Simulation summary

When Ti3Nb2C2N3 [Imm2] is calculated with PBEsol, the heat of formation is -1.3 eV per atom.
We ran PBE on CaTaNb2O6 [Amm2] (remark: doubtful: it includes the strain energy of another functional's geometry) and found that its heat of formation is -2.3 eV per atom.